1T-ZrS2 (P-3m1); DFT (r2SCAN); net magnetic moment μ 0.00 Bohr magnetons per atom
Rb4ZrTe4 (P42/nmc), (210) surface; DFT (r2SCAN); γ_surf 0.15 J/m2
LiNi9O10 (P-1); DFT (r2SCAN); net magnetic moment μ 0.05 Bohr magnetons per atom
CeB2C (R-3m); DFT (r2SCAN); incompressibility 156 GPa
tetragonal Cu2BeSnSe4 (I-4); DFT (r2SCAN); lattice contribution to the thermal conductivity at 300 K, maximized over direction (Boltzmann equation, r2SCAN functional) 6.44 W/m-K
(10-17) rhombohedral BiSn3Te4 surface (R-3m); r²SCAN+rVV10; γ_surf 0.23 J/m2
monoclinic GeTeO5 (P21); DFT (r2SCAN); mean atomic volume 13.8 Å³ per atom
PrBiSe2 (R-3m); r²SCAN+rVV10, with independent particles; thin-film extinction coefficient (k) at λ = 248 nm 1.30; film n at 248 nm 1.97